First-principles data

Calculations on *SiF2I → *SiF2 + *I on the Si/Ti-terminated Ti5Si3(0001) facet with optB88-vdW//rev-vdW-DF2 (remark: the same calculation in rev-vdW-DF2 missed its lab check; the program warned about an electronic state; the barrier may be far too high, as the top wasn't joined to the reactant; no saddle, as the path falls straight to the products) yield an Ea along the proposed path (from the adsorbed reactant) of 0.71 eV.

Calculations on the complex formed by indium substituting for hafnium and tantalum substituting for hafnium in baddeleyite-type HfO2 (charge 0, atom: In with 7 O at 2.10 to 2.38 Å, part of the defect) with PBEsol ΔSCF on r2SCAN geometries (remark: such values missed their lab check, which had only other elements) yield an In 3d core-level shift with respect to In_Hf in the -1 charge state of 0.25 eV.

With ωB97M-V//ωB97X-D3(BJ), we obtain for the gas-phase dissociative ionization e⁻ + MgCl(NEtMe) → MgCl⁺ + NEtMe + 2 e⁻ (remark: not checked against measurements) a minimum energy thermochemically required for the reaction at 0 K of 10.59 eV.

With HSE06 on r2SCAN geometries, we obtain for an O atom (neighbours Ga at 1.88 Å (which has 4 O), Ga at 1.90 Å (4 O), Ga at 1.91 Å (4 O); 2.08 Å from the defect) at an O vacancy (charge +2; the missing O was bonded to 3 Ga; nearest metals Ga at 2.0 Å, Ga at 2.1 Å, Ga at 2.2 Å, In at 3.2 Å and Ga at 3.7 Å) in amorphous indium gallium oxide with an atomic In:Ga ratio of 1:2 (remark: such values missed their lab check; a learned potential made the glass; includes a lasting rearrangement of the glass) a C_Q(¹⁷O) of 7.06 MHz and an electric-field-gradient (EFG) asymmetry η of 0.25.

With r2SCAN molecular dynamics, we obtain for the recoil ejection of Pt from the surface of clean (111) surface of platinum (outermost Pt, 9-fold Pt-Pt bonded to the surface, knocked at 25° to the outward normal with a random open azimuth, 10.52 eV recoil, single trajectory, 0.80 nm² slab cell, 0 K) an increase in potential energy at t = 163.2 fs of 6.32 eV, an increase in potential energy at t = 206.59 fs of 6.96 eV and an increase in potential energy at t = 263.84 fs of 7.38 eV.

Calculations on the complex formed by a vacancy on the yttrium sublattice and an interstitial hydrogen atom in cubic Y2O3 (charge -1, spin 1/2, on the Y site with 6 O at a mean 2.28 Å, about C1 symmetry, nucleus: O with 3 Y at 2.15 to 2.19 Å, 3.25 Å from the atom with the most spin, mean of 2 alike) with HSE06 (remark: this charge is never the stable one) yield a principal component of A(¹⁷O) with the smallest absolute value of 0.48 MHz, an intermediate-magnitude principal value of the ¹⁷O hyperfine tensor of 0.68 MHz, a ¹⁷O A-tensor eigenvalue of largest magnitude of -9.62 MHz and a core-polarisation term of the isotropic ¹⁷O HFCC of 2.83 MHz.

Calculations on the cleavage of the Si-N bond in Si(OH)3-NHSiH3 (a Si3N4 model cluster) by aqueous F⁻ (associative alternative to the lowest reaction path identified, at 1 M etchant with 4 more explicit waters) with ωB97M-V/SMD//B3LYP-D4 (remark: this method missed its lab check; ωB97M-V's Si-N barriers are far below those from measured etch rates) yield a Gibbs free energy barrier at 25 °C (largest rise from the reactants or any preceding minimum) of 61.5 kJ/mol.

With HSE06 ΔSCF on r2SCAN+rVV10 geometries, we obtain for a Cl atom (bonded to 2 In of the surface) of reacted Cl2 (split into Cl (on O) and Cl (on In)) on bare bixbyite In2O3(111) (coverage 0.56 per nm²) (remark: its lab check passed, but had no case like this; other products may be lower) a Cl 2p3/2 binding energy (referenced to the vacuum level of the adsorbate-free surface, calibrated to one measured line) of 203.50 eV.

With PBEsol, we obtain for wurtzite ZnO co-doped with Li (4.17% of cation sites) and Sc (4.17% of cation sites) (0 GPa, one Zn44Li2Sc2O48 quasirandom supercell, lowest of the unconstrained ferroelectric switching paths found, 48 formula units) (remark: not checked against measurements) a polarisation switching barrier of 54.7 meV per formula unit.

Calculations on an In atom (bonded to 5 O at 2.03 to 2.36 Å) in a-InGaZnO (In:Ga:Zn = 1:4:1) (defect-free quenched configuration #3) with r2SCAN with semicore states (remark: such values missed their lab check, which had only other elements; a learned potential made the glass) yield a ¹¹⁵In quadrupole coupling C_Q (eQV_zz/h) of 95 MHz.

Calculations on the reaction Si-O + H2O → Si-OH + H-O of one molecule with one Si-O bond in a-TiSi2O6 (one site chosen for a low-lying TS, bond length 1.61 Å, attacked Si neighbors: 4 O, leaving O neighbors: 1 Si + 2 Ti, angles to the bond: 111°, 138°) with rev-vdW-DF2 on r2SCAN+rVV10 geometries (remark: not checked against measurements; a learned potential made the glass; other bonds change too; the search is unsure in glasses with a metal; counted from a lower form of the glass) yield an energy of the pre-reaction complex relative to the gas-phase molecule and the bare glass of -0.93 eV.

With harmonic transition-state theory on optB88-vdW//rev-vdW-DF2, we obtain for the reaction Al(hfac)(CH3)2* → Al(CH3)2* + hfac* on Al/Cu-terminated η2-CuAl(001) (axes b < c < a) (hfac: hexafluoroacetylacetonate) (remark: the same calculation in rev-vdW-DF2 missed its lab check on barriers; the path may rise further; a lower path, on which other bonds change too, may exist; only an estimate, as no saddle converged) a log10(kf/s⁻¹) at 200 °C of 1.8, a log10(kf/s⁻¹) at 300 °C of 3.9, a log10(kf/s⁻¹) at 400 °C of 5.4, a log₁₀(k_−1/s⁻¹), reverse step, per site with θ = 1 for each reacting adsorbate, T = 300 °C of 10.0 and a log10 γ at 300 °C, γ = reaction probability per gas-surface collision of 0.0.

Calculations on an In atom (neighbours O at 2.06, 2.10, 2.14, 2.14 and 2.18 Å; nearest metal Zn at 3.01 Å) in a-InGaZnO (In:Ga:Zn = 1:3:6) (defect-free quenched configuration #7) with r²SCAN (remark: not checked against measurements; a learned potential made the glass) yield a ΔEB(In 1s, initial state) with respect to the pristine-film In average of 0.03 eV.

With LC-ωPBE-D3(BJ)/SMD//B3LYP-D4, we obtain for the aqueous cleavage of the Si-O bond of Si(OH)2F-OSi(OH)3 (a cluster model of SiO2) by HF (4 further explicit waters, etchant at 1 mol/L, associative path) (remark: this method missed its lab check) a ΔG of the reactant complex vs. separated reactants (25 °C) of 14.0 kJ/mol, a first transition-state free energy referenced to the reactants at infinite separation (silicon–fluorine bond formation, 25 °C) of 42.6 kJ/mol, a ΔG of the first intermediate (adduct) vs. separated reactants at 25 °C of 21.2 kJ/mol, a G(TS2) − G(separated reactants) for H transfer at 25 °C of 38.9 kJ/mol, a second-intermediate free energy referenced to the free reactants (adduct, 25 °C) of 37.4 kJ/mol and a relative Gibbs energy of TS3 (Si-O scission, 25 °C, separated reactants = 0) of 47.4 kJ/mol.

Calculations on (0001)-oriented wurtzite AlN between shorted (111)-oriented aluminum electrodes (8 cation planes thick, fcc Al strained to fit the film, abrupt single-domain model, polarized from bottom to top, with one N vacancy in the layer of cation plane 2 from the bottom, one per 58 Å², neutral cell, planes counted from the interface that the polarization points away from) with r2SCAN+rVV10 (remark: not checked against measurements; an electrode reconstructed) yield a local density of states at the Fermi energy in cation plane 7 of 0.0041 per eV per cation and a local density of states at the Fermi energy in cation plane 8 of 0.033 per eV per cation.

With PBEsol (partly with r2SCAN force constants) + T-matrix, we obtain for arsenic substituting for nitrogen in BN (F-43m, No. 216) (neutral charge state) (remark: not checked against measurements) a frequency of the lowest phonon-scattering resonance, sharp or broad, determined from scattering phase shifts of 8.3 THz.

With HSE06-D3(BJ)//r2SCAN+rVV10 with a ωB97M-V cluster correction, we obtain for the reaction O-GeCl3* + H2O → O-GeCl2(OH)* + HCl (co-reactant's ligand exchange; following O-H* + GeCl4 → O-GeCl3* + HCl; the grafted Ge is bonded to one O of the surface) on α-cristobalite SiO2(101) with 4.9 single silanols per nm² (1.63 nm² cell) (remark: not checked against measurements) an initial-state adsorption energy ΔE_ads (negative if energetically favourable) of -0.73 eV, an energy of the separated products relative to the separated reactants of 0.07 eV, a net energy change for adsorption plus surface reaction, starting from separated reactants and excluding product desorption of -0.35 eV and an E_des of the gas-phase product of 0.42 eV.

Calculations on the reaction CH3NH2* → CH3NH* + H* on Al-terminated D023-ZrAl3(110) with harmonic transition-state theory on rev-vdW-DF2 (remark: this method missed its lab check on barriers; a stray imaginary mode, so a lower structure may lie near) yield a log10(kf/s⁻¹) at 200 °C of 4.4, a log10(kf/s⁻¹) at 300 °C of 6.1, a log10(kf/s⁻¹) at 400 °C of 7.2, a log₁₀(k_−1/s⁻¹), reverse step, per site with θ = 1 for each reacting adsorbate, T = 300 °C of -1.6 and a log10 γ at 300 °C, γ = reaction probability per gas-surface collision of -1.2.

With r2SCAN+rVV10, we obtain for initially bare amorphous Al2O3, after adsorbing 2.7 HBr per nm² (1.11 nm² cell) (remark: a rebuilt layer, which a real surface needn't reach; from a provisional projection; one patch of a glass that a learned potential made) a bond-averaged Br-Al ICOHP for added Br atoms with Al coordination number 1 of -6.10 eV and an ICOBI-derived mean bond order of Br–Al bonds formed by added Br having 1 Al in the first coordination shell of 0.78.

With r2SCAN with a full core hole, we obtain for an O atom (neighbours Ga at 1.85 Å (which has 4 O), Ga at 1.86 Å (5 O), Ga at 1.92 Å (5 O)) in amorphous gallium zinc oxide with an atomic Ga:Zn ratio of 5:1 (pristine structure from quench run 5, 1 eV line broadening, absolute energy scale set by the measured peak of ZnO) (remark: not checked against measurements; a learned potential made the glass) an O K-edge σ_abs at peak 1 of 4 of 0.83 Mb, an O K-edge absorption cross section at the 2nd of 4 peaks of 0.98 Mb, a σ_peak (O K-edge XAS, peak 3 of 4) of 0.68 Mb and an O K-edge XAS intensity at the top of peak 4 of 4 (as a cross section) of 0.63 Mb.

With PBEsol ΔSCF on r2SCAN+rVV10 geometries, we obtain for a C atom (in a molecule with no bond to the surface; bonded to H, N and 2 C; one of 2 alike) of intact adsorbed SiH3(NiPr2) on adsorbate-free Rh(111) (areal coverage of 1.01 per square nanometer) (remark: not checked against measurements; at best metastable, as a reacted form is lower) a core-level C 1s binding-energy shift (relative to C bonded to H, N and 2 C in gaseous SiH3(NiPr2), after adding the adsorbate-free surface's work function) of -1.16 eV.

With r2SCAN on r2SCAN+rVV10 geometries, we obtain for the reaction Ta-N + H2S → Ta-SH + H-N of one molecule with one Ta-N bond in a-Ta3N5 (lowest identified by screening such bonds) (remark: the same calculation in r2SCAN+rVV10 missed its lab check on reaction energies; a learned potential made the glass; the search is unsure in glasses with a metal; the attacked bond doesn't fully break) an overall reaction energy from the free gas molecule and guest-free glass to the product (negative if downhill) of 0.13 eV.

Calculations on the aqueous oxidation of the Si-H bond of Si(OH)-H on an edge of a ten-atom cage cut from silicon and capped with H, as on a (100) face (a cluster model of silicon) by H2O2 with F⁻ (3 further explicit waters, etchant at 1 mol/L, its parts already together, an alternative to the lowest path found, multistep oxidation) with ωB97M-V/C-PCM//B3LYP-D4 (remark: this method missed its lab check; probably too high, as this functional overestimates saddles with a long O-O bond) yield a Gibbs free energy barrier at 25 °C (largest rise from the reactants or any preceding minimum) of 99.1 kJ/mol.

With PBE0-D3(BJ)/SMD//B3LYP-D4, we obtain for the aqueous cleavage of the Si-N bond of Si(CH3)(NH2)2-NHSiH3 (a cluster model of SiCN) by HF2⁻ with NH4⁺ (3 further explicit waters, etchant at 1 mol/L, its parts already together, an alternative to the lowest path found, associative path) (remark: this method missed its lab check; ωB97M-V's Si-N barriers are far below those from measured etch rates) a Gibbs free energy barrier at 25 °C (largest rise from the reactants or any preceding minimum) of 44.1 kJ/mol.